Simulation summary

formula, case, method, remark, "reaction energy per molecule (from the uncoated surface and the gas, negative if favourable) [eV]"
(0001) face of bare ruthenium, "ordered monolayer of the carboxylic acid C12H24O3 (R-COOH → RCOO* + ½ H2, R = 11-hydroxyundecyl), 5.29 molecules per nm², 1 per cell", optB88-vdW on rev-vdW-DF2 geometries, not checked against measurements, -2.64